Calculated properties

tungsten thermal ALD on W(110), metal precursor W(CO)₆, co-reactant 1,3-C6H8 (1,3-cyclohexadiene), doses: 10 Pa for 2 s then 100 Pa for 10 s, with 5 s purges, chd: 1,3-cyclohexadiene by a mean-field microkinetic model on RPBE//rev-vdW-DF2 (worse than guessing on published processes) (remark: this model missed its lab check; the model has no sink for the precursor's carbon, so any that stays limits growth; no growth of W, with solid WC favoured; that may be false, as this functional puts deposition too far uphill) → net W growth per cycle (100 °C) 0.00 atoms/nm², net W growth per cycle (300 °C) 0.00 atoms/nm², net W growth per cycle (400 °C) 0.00 atoms/nm²